Simulation summary

[r²SCAN] GaIn8La2 (P4/mmm): imaginary part of the interband dielectric function at 3 eV = 11, imaginary part of the interband dielectric function at 5 eV = 5.4
[r²SCAN] Al2CuIr2ZnZr3 (Amm2): imaginary part of the interband dielectric function at 0.5 eV = 46, imaginary part of the interband dielectric function at 0.75 eV = 26, imaginary part of the interband dielectric function at 1 eV = 35, imaginary part of the interband dielectric function at 1.25 eV = 40, imaginary part of the interband dielectric function at 1.5 eV = 37, imaginary part of the interband dielectric function at 2 eV = 24
[r²SCAN] Ga7Rb (R-3m): imaginary part of the interband dielectric function at 0.5 eV = 8.3, imaginary part of the interband dielectric function at 0.75 eV = 9.2, imaginary part of the interband dielectric function at 1 eV = 21, imaginary part of the interband dielectric function at 1.25 eV = 27, imaginary part of the interband dielectric function at 1.5 eV = 36, imaginary part of the interband dielectric function at 2 eV = 36
[r²SCAN] C2CoSc (P4/nmm): imaginary part of the interband dielectric function at 3 eV = 11, imaginary part of the interband dielectric function at 5 eV = 8.9
[r²SCAN+rVV10] AuBaSb (P63/mmc): imaginary part of the interband dielectric function at 3 eV = 8.1, imaginary part of the interband dielectric function at 5 eV = 7.0
[r²SCAN] Rh3Ti2Y (P4/mmm): imaginary part of the interband dielectric function at 3 eV = 18, imaginary part of the interband dielectric function at 5 eV = 11
[r²SCAN+rVV10] telluronevskite (Bi3Se2Te): imaginary part of the interband dielectric function at 3 eV = 30, imaginary part of the interband dielectric function at 5 eV = 3.3
[r²SCAN] Ag5LaSe4 (Immm): imaginary part of the interband dielectric function at 0.5 eV = 2.3, imaginary part of the interband dielectric function at 0.75 eV = 2.5, imaginary part of the interband dielectric function at 1 eV = 2.7, imaginary part of the interband dielectric function at 1.25 eV = 2.8, imaginary part of the interband dielectric function at 1.5 eV = 2.9, imaginary part of the interband dielectric function at 2 eV = 3.2
[r²SCAN] Au4CaCu2 (I4/mmm): imaginary part of the interband dielectric function at 3 eV = 8.2, imaginary part of the interband dielectric function at 5 eV = 5.6
[r²SCAN] La2Ir4InSn3 (P-4m2): imaginary part of the interband dielectric function at 3 eV = 12, imaginary part of the interband dielectric function at 5 eV = 8.4
[r²SCAN] Nb2Pd6Pt (C2/m): imaginary part of the interband dielectric function at 0.5 eV = 80, imaginary part of the interband dielectric function at 0.75 eV = 63, imaginary part of the interband dielectric function at 1 eV = 45, imaginary part of the interband dielectric function at 1.25 eV = 40, imaginary part of the interband dielectric function at 1.5 eV = 35, imaginary part of the interband dielectric function at 2 eV = 28
[r²SCAN] MgNbRu2 (P4/mmm): imaginary part of the interband dielectric function at 0.5 eV = 30, imaginary part of the interband dielectric function at 0.75 eV = 20, imaginary part of the interband dielectric function at 1 eV = 14, imaginary part of the interband dielectric function at 1.25 eV = 13, imaginary part of the interband dielectric function at 1.5 eV = 15, imaginary part of the interband dielectric function at 2 eV = 28
[r²SCAN+rVV10] Ag2SbBr6 (Pnnm): imaginary part of the interband dielectric function at 3 eV = 1.2, imaginary part of the interband dielectric function at 5 eV = 4.7
[r²SCAN] CuS4SnZr (Imma): imaginary part of the interband dielectric function at 3 eV = 6.7, imaginary part of the interband dielectric function at 5 eV = 8.8
[r²SCAN] InMgZn4 (F-43m): imaginary part of the interband dielectric function at 3 eV = 5.8, imaginary part of the interband dielectric function at 5 eV = 1.1
[r²SCAN] Al7Mn3Sc3Si5 (P63/mmc): imaginary part of the interband dielectric function at 3 eV = 18, imaginary part of the interband dielectric function at 5 eV = 14